Computed values

Y3Ru (space group Pnma, no. 62), r2SCAN structure, axes c < a < b
functional: r²SCAN with spin–orbit coupling + Boltzmann transport with a constant mean free path
remark: the same calculation in r2SCAN missed its lab check
n_H(295 K) from the magnitude of the mean Hall coefficient: 1.97 ×10²² cm⁻³
Hall mobility μ_H at 295 K per nanometer of mean free path: 0.857 cm²/(V s)

L10 PtZn (space group P4/mmm, no. 123), r2SCAN structure
functional: r²SCAN + Boltzmann transport with a constant mean free path
remark: this method missed its lab check
n_H(295 K) from the magnitude of the mean Hall coefficient: 5.35 ×10²² cm⁻³
Hall mobility μ_H at 295 K per nanometer of mean free path: 1.09 cm²/(V s)

ψ-Au3In2, r2SCAN structure
functional: r²SCAN with spin–orbit coupling + Boltzmann transport with a constant mean free path
remark: the same calculation in r2SCAN missed its lab check; the lattice has imaginary phonons at 295 K in one or more functionals
n_H(295 K) from the magnitude of the mean Hall coefficient: 7.08 ×10²² cm⁻³
Hall mobility μ_H at 295 K per nanometer of mean free path: 0.661 cm²/(V s)

PdPb2 (space group I4/mcm, no. 140), r2SCAN structure
functional: PBEsol + Boltzmann transport with a constant mean free path
remark: the same calculation in r2SCAN missed its lab check
n_H(295 K) from the magnitude of the mean Hall coefficient: 4.11 ×10²² cm⁻³
Hall mobility μ_H at 295 K per nanometer of mean free path: 1.24 cm²/(V s)